| Crystal | Symmetry | System | Functional | Remark | E_b(solute–vacancy), with E_b > 0 for attraction [eV] |
|---|---|---|---|---|---|
| iridium monosilicide | #62 | palladium diffusion via vacancies, replacing silicon, paired with a silicon vacancy, b the shortest and c the longest axis | r2SCAN meta-GGA | not checked against measurements | 0.51 |
| nickel disilicide | #225 | iridium diffusion via vacancies, initial configuration Ir on Si site plus V(Si), ground-state pair has Ir shifted to the Ni site | PBEsol on r2SCAN geometries | not checked against measurements; may not be converged with the cell's size; the host rearranges differently round the pair and the lone vacancy | -0.20 |
| MoN | Pnma | Cd migration by the vacancy mechanism, on Mo's site, paired with a vacancy of Mo, axes b < c < a | RPBE on r2SCAN geometries | not checked against measurements; the perfect host can distort, which makes this less sure; a structure wasn't relaxed in its final electronic state | 0.77 |
| titanium silicocarbide | #194 | silver diffusion via vacancies, substitutional on the Si site, paired with V_Si | RPBE on r2SCAN geometries | not checked against measurements | -0.01 |
| vanadium mononitride | #187 | gallium diffusion via vacancies, on the V sublattice, in a pair with one V vacancy | optB86b-vdW on r2SCAN geometries | not checked against measurements; a structure wasn't relaxed in its final electronic state | 0.54 |
| purple gold | #225 | zinc diffusion via vacancies, substitutional on the Al site, paired with V_Al | PBEsol on r2SCAN geometries | not checked against measurements | 0.03 |
| niobium mononitride | #187 | rhenium diffusion via vacancies, substitutional on the Nb site, paired with V_Nb | r2SCAN meta-GGA | not checked against measurements | 0.16 |
| Ni2Al3 | P-3m1 | W migration by the vacancy mechanism, on Al's site, paired with a vacancy of Al | PBEsol on r2SCAN geometries | not checked against measurements | 0.13 |
| molybdenum monocarbide | #187 | gallium diffusion via vacancies, substitutional on the C site, paired with V_C | RPBE on r2SCAN geometries | not checked against measurements | 0.32 |
| tungsten carbide | #187 | palladium diffusion via vacancies, substitutional on the W site, paired with V_W | optB86b-vdW on r2SCAN geometries | not checked against measurements | 0.87 |
| hafnium mononitride | #225 | rhodium diffusion via vacancies, substitutional on the Hf site, paired with V_Hf | r2SCAN meta-GGA | not checked against measurements | -0.11 |
| ScAl | Pm-3m | Ge migration by the vacancy mechanism, on Al's site, paired with a vacancy of Al | RPBE on r2SCAN geometries | not checked against measurements | 0.27 |